DFT results

- a-In-Zn-O (cation ratio In:Zn = 1:3), In atom (bonded to 5 O; to 6 O without the defect; 3.79 Å from the defect) at interstitial H (charge +1; as a hydroxyl; nearest metals Zn at 2.3 Å, Zn at 2.5 Å, In at 2.6 Å, In at 2.9 Å and Zn at 2.9 Å): LAK on r2SCAN geometries (remark: such values missed their lab check, which had only other elements; a learned potential made the glass; includes a lasting rearrangement of the glass) ¹¹⁵In quadrupolar coupling constant C_Q 273 MHz
- copper (Cu) (space group #225), pair of substitutional vanadium (replacing copper) and interstitial nitrogen atoms, supercell with 108 lattice sites: RPBE on rescaled r2SCAN geometries (remark: not checked against measurements; only an order of magnitude, with no vibrational entropy) equilibrium log₁₀[c_pair/(c_1 c_2)] in dilute solution at 100 °C (c_1 and c_2 for unpaired atoms, all concentrations per host atom) 20.6, equilibrium log₁₀[c_pair/(c_1 c_2)] in dilute solution at 400 °C (c_1 and c_2 for unpaired atoms, all concentrations per host atom) 11.8
- adsorbed SiFI3 on Co/Si-terminated CoSi2(110): rev-vdW-DF2 change in zero-point vibrational energy (ZPVE) upon adsorption 0.01 eV, adsorbate net charge from Bader charge analysis 0.11 e, adsorbate-induced work function change, one adsorbate per 1.21 nm² -0.50 eV, harmonic ν_max of the adsorbate 848 cm⁻¹
- the gas-phase ligand exchange Rh(EtCp)(cod) + Al(CH3)3 → Rh(CH3)(cod) + Al(EtCp)(CH3)2, cod: 1,5-cyclooctadiene: r2SCAN-D4//ωB97X-D3(BJ) (remark: not checked against measurements) enthalpy of reaction at 298 K 148.9 kJ mol⁻¹
- OH-terminated α-cristobalite SiO2(101) bearing 4.9 single Si–OH groups per square nanometer, N atom (in a molecule with no bond to the surface; bonded to 2 C and Si; accepting an H bond from O; one of 2 alike) of intact adsorbed SiH2(NMe2)2, surface coverage 0.61 nm⁻²: r2SCAN on r2SCAN+rVV10 geometries Bader effective charge of nitrogen in the ground state -1.55 e, Bader charge on N in the core-hole state, including the charge of the hole -1.35 e, ΔN_Bader of the adsorbate (core-hole state minus ground state, overestimates charge transfer) 0.10
- tetragonal P42/nmc ZrO2 with C occupying 1.56% of anion sites and compensating V_O on 1.56% of O sites, unstrained Zr32CO62 supercell: GGA-PBEsol (remark: not checked against measurements) shortest pseudocubic lattice parameter 5.079 Å, b_pc (a_pc ≤ b_pc ≤ c_pc) 5.079 Å, length of the longest pseudocubic cell edge 5.157 Å
- SiCl4(ads) → SiCl3(ads) + Cl(ads) on Si-terminated RhSi(011), MnP structure with axes b < a < c, at an F precoverage of 10.1 nm⁻², supercell area of 1.58 nm²: r2SCAN+rVV10//rev-vdW-DF2 (remark: the same calculation in rev-vdW-DF2 missed its lab check on clean surfaces' barriers; the surface itself rearranges; the layer rearranges into a lower form than its reference; the layer has a lower arrangement that the search missed; the saddle has no imaginary mode on a rigid slab; counts from the reactant's rearranged layer; the top may be too high, as its layer is in a higher form than the reactant's; may include a further rebuilding of the surface; the saddle is mainly another motion than the bond's breaking) activation energy from the adsorbed reactant 2.27 eV
- In-doped wurtzite Zn0.67Mg0.33O with In on 8.33% of cation sites and charge-compensating vacancies on 4.17% of cation sites, zero stress, single Zn26Mg16In4O48 SQS, homogeneous polarization switching via the nonpolar h-BN-like phase: r2SCAN+rVV10 (remark: not checked against measurements) switching barrier E_b 4.2 meV per formula unit, ΔE(reversed − initial), same dopant site occupancy 0.9 meV per formula unit, spontaneous polarisation along c, taken as half the switched charge 59.6 μC/cm2
- TiBr4 + GeH4 → TiHBr3 + GeH3Br (gas-phase ligand exchange): ωB97M-V//ωB97X-D3(BJ) (remark: not checked against measurements) enthalpy of reaction at 298 K 88.1 kJ mol⁻¹, reaction free energy ΔG at 100 °C and 1 bar 74.4 kJ mol⁻¹, reaction free energy ΔG at 200 °C and 1 bar 70.2 kJ mol⁻¹, reaction free energy ΔG at 300 °C and 1 bar 65.8 kJ mol⁻¹, reaction free energy ΔG at 400 °C and 1 bar 61.3 kJ mol⁻¹
- dinickel silicide (Ni2Si) (space group #62), Cl bound to the Si vacancy, nearest neighbors of Cl: 9 Ni: r2SCAN meta-GGA Cl LVM energy (lowest of 3 modes, fixed host) 19 meV, energy quantum of the second-highest of the three localised chlorine vibrations with the host held fixed 25 meV, ħω_max of the three Cl modes (fixed host) 27 meV
- amorphous Sc2O3, one H2 molecule, at one cell's lowest site, centred 2.11 Å from the nearest atom of the undisturbed glass, closest contact H to O 2.06 Å, at rest: r2SCAN+rVV10 (remark: a learned potential made the glass; bonds of the glass change; for the intact gas, which may also react with the glass) harmonic vibrational frequency of the guest's highest mode with the glass atoms frozen 4140 cm⁻¹, harmonic vibrational frequency of the guest's 2nd highest mode with the glass atoms frozen 730 cm⁻¹, 3rd highest harmonic frequency from the guest-only partial Hessian 580 cm⁻¹, 4th largest harmonic wavenumber of the guest species with the host immobilized 530 cm⁻¹, 5th largest harmonic wavenumber of the guest species with the host immobilized 400 cm⁻¹, 6th largest harmonic wavenumber of the guest species with the host immobilized 340 cm⁻¹
- gallium arsenide (GaAs), platinum-for-gallium substitution (Pt_Ga), q = +1, defect density 1×10²⁰ cm⁻³, RTA at 300 K, without phonon-carrier scattering: PBEsol (partly with r2SCAN force constants) + T-matrix and Boltzmann transport (remark: the same calculation in r2SCAN missed its lab check on dopants that give free carriers; the defect's scattering is probably a little low; rough, as its electronic state depends on the k-points; the force constants are rough; sensitive to a small gap between the defect's levels) frequency at which the cumulative κ_L reaches 50% of its total 2.0 THz, phonon MFP at 50% thermal conductivity accumulation 54 nm
- amorphous phase of CaMgSi2O6, one Ar atom, at the minimum-energy site of one simulation cell, centre 2.42 Å from the closest atom of the guest-free glass, closest contact Ar···O = 2.70 Å: rev-vdW-DF2 on r2SCAN+rVV10 geometries (remark: not checked against measurements; a learned potential made the glass) solution energy (relative to the free gas, negative if bound) 0.81 eV
- TS1 (TaO(OH)2-OTaO(OH)2 + HF, Ta–O cleavage, Ta2O5 cluster model, aq.), 4 further explicit waters, etchant at 1 mol/L, a path on which the metal first binds the new group; at this point: Ta-F forms and H transfer: B3LYP-D4/C-PCM r(Ta–O_leaving) 1.933 Å, imaginary frequency magnitude 58 cm⁻¹, length of the forming Ta–F bond 3.300 Å, ∠(incoming group···central atom–leaving group) 69 °
- OH/H-terminated Si(100)-(2×1) (one of each per dimer, all OH on the same side of the dimer row), O atom (in a molecule with no bond to the surface; bonded to C; accepting an H bond from O) of intact adsorbed CF3COOH, surface coverage 0.85 nm⁻²: HSE06 ΔSCF on r2SCAN+rVV10 geometries (remark: not checked against measurements; the surface is metastable, as it has a lower form; at best metastable, as a reacted form is lower; less sure, as electrons probably drifted into a level that the hole pulls down) O 1s core-level shift (CLS) from the line of O bound to C in gas-phase CF3COOH -2.08 eV
- the reaction NiCl2* → NiCl* + Cl* on Si-terminated NiSi2(111) precovered with 15.6 Ni per nm², 1.15 nm² cell: harmonic transition-state theory on optB88-vdW//rev-vdW-DF2 (remark: the same calculation in rev-vdW-DF2 missed its lab check on clean surfaces' barriers) log10 k_fwd (s⁻¹) at 200 °C 8.1, log10 k_fwd (s⁻¹) at 300 °C 8.8, log10 k_fwd (s⁻¹) at 400 °C 9.4, log10 k_b (s⁻¹ per site, unit coverages) at 300 °C 11.3, log10 of the probability of reaction per surface impingement from the gas at 300 °C 0.0
- F-doped amorphous In-Zn-O (one F_O, In:Zn = 1:5), O site originally coordinated by two Zn at 2.00 and 2.11 Å and two In at 2.15 and 2.21 Å: HSE06 hybrid DFT (remark: a learned potential made the glass; not checked against measurements; one site in one model) Fermi level, counted upwards from the conduction band minimum, at which the ion takes two electrons and parts into a neutral O vacancy and a distant ion (charge +1) 0.68 eV
- an As vacancy near the interface of pseudomorphic In0.5Al0.5As on In0.5Ga0.5As(001), 5.1 Å into the In0.5Al0.5As from interface 1, at a site bonded to 2 Al + 2 In: TASK (remark: one site in one model; a metastable level in HSE06; the same calculation in HSE06 missed its lab check) E_t − E_v (+1/0), In0.5Ga0.5As 0.80 eV, E_t − E_v (0/-1), In0.5Ga0.5As 0.55 eV
- gallium nitride (GaN), germanium–fluorine defect pair (Ge_Ga–F_i), charge 0, Cs symmetry, local vibrational mode: the highest of 8 found about its light atoms, mostly of atoms other than the defect's F: r2SCAN meta-GGA (remark: further local modes may be missing) modal KE fraction (N neighbour, 2.28 Å from defect F) 0.43, modal KE fraction (N neighbour, 2.30 Å from defect F) 0.26, modal KE fraction (N neighbour, 2.31 Å from defect F) 0.19, fraction of the mode's kinetic energy localized on the defect's F atom 0.05
- antipolar orthorhombic Pbca Hf0.5Zr0.5O2 with a gadolinium cation fraction of 12.5% and a compensating oxygen-vacancy concentration of 3.12% of O sites, +2% biaxial strain relative to the polar phase's (111) plane, lowest-energy orientation for this phase, one Hf14Zr14Gd4O62 SQS cell: r2SCAN+rVV10 effective coordination number of gadolinium 6.7, average length of bonds to Gd 2.331 Å, effective coordination number of hafnium 6.6, average length of bonds to Hf 2.136 Å, effective coordination number of zirconium 6.5, average length of bonds to Zr 2.152 Å
- aqueous In(OH)F(H2O)-NHIn(OH)2(H2O) + OH⁻ reaction (In–N cleavage, InN cluster model), explicit solvation by 3 extra waters, 1 molar etchant, hydrolytic mechanism: r2SCAN-D4/SMD//B3LYP-D4 (remark: this method missed its lab check; the metal has fewer neighbors than in many solids, so may react far more easily than its film; the metal may hold too few waters; ωB97M-V's barriers on metals are below measured ones; forms with a further bridge, which can be much lower, were left out) Δ‡G at 25 °C (greatest increase from the reactants or any preceding local minimum) 65.4 kJ mol⁻¹, log10(k_Eyring/s⁻¹) per bond at 25 °C with 1 mol/L etchant 1.3
- AlSb (space group F-43m), Mn on Al's site, charge -1, 5 unpaired electrons, no free-carrier scattering, 1e20 defects/cm³: r2SCAN + T-matrix and Boltzmann transport (remark: this method missed its lab check on dopants that give free carriers; the defect's scattering is probably a little low; leaves out scattering by the defect's spin or reorientation) lattice thermal conductivity at room temperature with defect scattering from force-constant changes only 34.3 W/m·K
- an extra Ir atom in amorphous HfAl2O5, Fermi level at mid-gap: HSE06 on r2SCAN geometries (remark: not checked against measurements; a learned potential made the glass) most stable charge state 1 e
- the reaction Si3H8* → SiH3SiHSiH3* + H* on Si-terminated tetragonal WSi2(112) precovered with 4.8 CH3 per nm², 1.24 nm² cell: r2SCAN+rVV10//rev-vdW-DF2 (remark: the same calculation in rev-vdW-DF2 missed its lab check on clean surfaces' barriers; the barrier may be too high, as the path starts above the reactants' lowest state; the surface itself rearranges; the layer rearranges into a higher form than its reference, and a lower one may exist) activation energy from the adsorbed reactant 1.40 eV, TS energy vs. gas-phase reactant 1.01 eV, coverage-induced shift of the transition-state energy from its clean-surface value, both relative to the gas phase 1.21 eV
- NO adsorbed on Ru(0001) precovered with 5.9 Cl per nm², 1.02 nm² cell: rev-vdW-DF2 d_min(N–Ru), adsorbate N to surface Ru 1.76 Å, intra-adsorbate N–O bond length 1.17 Å
- gas-phase dissociative ionization e⁻ + InCl2(SMe) → InCl2 + SMe⁺ (rearranged) + 2 e⁻: r2SCAN-D4//ωB97X-D3(BJ) (remark: not checked against measurements) minimum energy thermochemically required for the reaction at 0 K 10.64 eV
- CH3CH2I adsorbed on Mo(110) precovered with 8.9 Cl per nm², 1.12 nm² cell: RPBE//rev-vdW-DF2 (remark: the same calculation in rev-vdW-DF2 missed its lab check on clean surfaces) adsorption energy ΔE_ads (exothermic negative) 0.22 eV
- Ti(OiPr)4 adsorbed on hydroxylated wurtzite ZnO(0001), with 5.6 bridging OH per nm², adsorbed as the whole molecule, 0.69 per square nanometre: r2SCAN+rVV10 (remark: not checked against measurements; partly dissociated, with a bond stretched by over 18%; the slab has an unscreened polarization field; a bond of the surface opens) adsorbate binding energy E_b (more negative = stronger binding) -2.75 eV
- ScAl7N8 (space group #8), gold-for-aluminum substitution (Au_Al), alloy with ordered site occupancy, 2a crystallographic site with 4 adjacent nitrogen atoms, 1.91 Å away on average: DD-RSH-CAM (remark: spin-orbit coupling matters here, and is left out; less sure for a partly filled d or f shell) (0/+1) CTL above the VBM 1.53 eV, (0/+1) CTL below the CBM 4.48 eV, (−1/0) CTL above the VBM 2.34 eV, (−1/0) CTL below the CBM 3.67 eV, (−2/−1) CTL above the VBM 2.95 eV, (−2/−1) CTL below the CBM 3.06 eV
- hexafluorobutadiene adsorbed on amorphous HfO2 with 6.7 F per nm², adsorbed as the whole molecule, 0.84 per square nanometre: ωB97M-V//r2SCAN+rVV10 (remark: not checked against measurements; one small patch, and a learned potential made the glass; the surface is metastable, as it has a lower form) adsorbate binding energy E_b (more negative = stronger binding) -0.95 eV
- gas-phase dissociative ionization e⁻ + Sc(OEt)3 → Sc(OEt)2⁺ + OEt + 2 e⁻: B2GP-PLYP-D3(BJ)//ωB97X-D3(BJ) (remark: not checked against measurements; a structure keeps a stray imaginary mode) minimum energy thermochemically required for the reaction at 0 K 10.53 eV
- amorphous indium gallium zinc oxide with an atomic ratio of In:Ga:Zn = 5:1:3, O atom (bonded to 2 In and 2 Zn; 3.32 Å from the defect) at an O vacancy holding one H (charge +1; as H on metal; the missing O was bonded to 3 In and 1 Zn; nearest metals Zn at 1.9 Å, In at 2.1 Å, In at 2.2 Å, In at 2.8 Å and Zn at 3.0 Å): HSE06 on r2SCAN geometries (remark: such values missed their lab check; a learned potential made the glass) ¹⁷O NMR quadrupolar coupling parameter C_Q 2.64 MHz